First-principles data

## NiTi2As2 [P6_3/mmc]
r²SCAN results
interband ε2 (3 eV): 14
interband ε2 (5 eV): 8.0